Q: What does GGA-PBEsol give for a (112̄0) surface slab of NiCuAl₃ (about 8 Å thick, with In for the outermost Al)?
A: The work function φ is 4.22 eV.

Task: estimate the HISS result for W_Y (6-fold site) in monoclinic Y₂VO₅ in C2/c (1 in 8) (remark: doubtful).
Answer: calculated max. energy gap near E_F 1.597 eV

Q: What does r²SCAN give for Ag_Ni (site 1 of 2) in tetragonal Pd₅Ni₃ in P4/mmm (16.7% Ag)?
A: The electronic DOS in a window of about ±0.4 eV centered on the Fermi energy is 0.987 states/eV per atom, the spin polarization near the Fermi level is -63.56 %, the M_tot per cell is 7.594 μ_B and the maximum spin magnetic moment on a single atom is 1.047 μ_B.

Task: estimate the HSE06 result for TaNbMoCr in F-43m.
Answer: calculated VBM–CBM gap 0.00 eV

Task: estimate the r²SCAN result for monoclinic MgBeHg₄S₆ in Cm.
Answer: transverse sound velocity v_t of the polycrystalline aggregate 1.828 km s⁻¹ and θ_D^el 215.1 K

Task: estimate the HSE06 result for tetragonal HfZr₄C₄N(1 1 0) surface in I4/mmm (7.0 Å film).
Answer: calculated VBM–CBM gap 0.00 eV

Task: estimate the r²SCAN result for orthorhombic BaGeO₃ in P2₁2₁2₁.
Answer: E_form -2.52 eV per atom

Task: estimate the GW (G0W0 from r2SCAN) result for the (110) surface of NaAlSe2 in I-42d (9.4 Å film).
Answer: calculated VBM–CBM gap 4.98 eV

Task: estimate the r²SCAN result for monoclinic InAl₂BP₄ in Cm.
Answer: lattice constant a 14.12 Å, length of lattice vector b 3.767 Å and c-axis length 6.550 Å

Task: estimate the PET-OMat-S (machine-learned potential) result for tetragonal LaIr₂GaGe in P4/nmm.
Answer: min. optical phonon freq. at Γ (imag. as negative) 47.00 cm-1

Q: What does HSE06 give for BaCa2Zn11 in Immm?
A: The E_form is -0.21 eV per atom.

Task: estimate the r²SCAN result for the (010) surface of SrAu2SiSe4 in I222 (19.3 Å film).
Answer: CBM depth below vacuum 3.89 eV

Task: estimate the optB88-vdW result for monoclinic MoReS₄ in Pc.
Answer: E_form -0.83 eV per atom

Q: What does HSE06 give for Ni_Cu (site 3 of 3) in monoclinic Cu₃Ga₃Se₂Te₄ in C2 (16.7% Ni)?
A: The lattice constant a is 35.59 Å, the length of lattice vector b is 5.952 Å, the c-axis length is 5.911 Å, the ⟨d⟩ from the doped site to its 4 NNs is 2.546 Å and the per-atom volume change ΔV/V_0 is -0.109 %.

Task: estimate the SevenNet-0 (machine-learned potential) result for Naᵢ⁰ in trigonal NaCuClI in P3m1 (36-atom cell, from the pure elements).
Answer: formation energy -1.06 eV

Q: What does GGA-PBEsol give for orthorhombic InSn₅ in Cmmm (remark: doubtful: it relaxed to a cell whose proportions differ from the given one's by over 8%)?
A: The E_form is -0.01 eV per atom.

Q: What does MACE-MPA-0+D3(BJ) (machine-learned potential) give for orthorhombic ZnSnO₃ in Pnc2?
A: The V/N is 11.3 A^3/atom.

Q: What does GGA-PBEsol give for Mn_Co in trigonal FeCoAs in P31m (1 in 9)?
A: The electronic DOS in a window of about ±0.4 eV centered on the Fermi energy is 0.849 states/eV per atom, the spin polarization near the Fermi level is -59.29 %, the M_tot per cell is 21.16 μ_B and the maximum spin magnetic moment on a single atom is 2.110 μ_B.

Q: What does rVV10 give for tetragonal TaTiNb₄Ge₄ in P4/m?
A: The electronic DOS in a window of about ±0.4 eV centered on the Fermi energy is 0.525 states/eV per atom.

Q: What does r2SCAN+rVV10 give for V_Ag⁰ (9-fold site) in triclinic Ca₃Ag₄Al₇ in P1̄ (28-atom cell)?
A: The electronic DOS in a window of about ±0.4 eV centered on the Fermi energy is 0.348 states/eV per atom.

Q: What does GGA-PBEsol give for monoclinic RbCaVI₄Cl₂ in C2?
A: The V/N is 38.0 A^3/atom.

Task: estimate the GGA-PBEsol result for the (001) surface of Mg5Au6Ga in Immm (20.8 Å film).
Answer: work function φ 4.10 eV

Task: estimate the AM05 result for monoclinic AuZn₅(0 1 0) surface in P2₁/m (8.0 Å film).
Answer: electronic DOS in a window of about ±0.2 eV centered on the Fermi energy 0.254 states/eV per atom

Q: What does r2SCAN+SOC give for orthorhombic Au₄Al(0 1 0) surface in Cmmm (14.6 Å film)?
A: The electronic DOS in a window of about ±0.2 eV centered on the Fermi energy is 0.355 states/eV per atom.